Calculated properties

Formula  Space group  Functional  Result
MnFeCoPd3Ni6  Pm  GGA-PBEsol  average bond length from Fe to its 12 closest atoms 2.550 Å; average bond length from Co to its 12 closest atoms 2.539 Å
chromium iron boride (CrFeB8)  P2/m  GGA-PBEsol  average bond length from Fe to its 12 closest atoms 2.131 Å; average bond length from Cr to its 12 closest atoms 2.151 Å
intermetallic MnFePtNi9  Amm2  GGA-PBEsol  average bond length from Fe to its 12 closest atoms 2.477 Å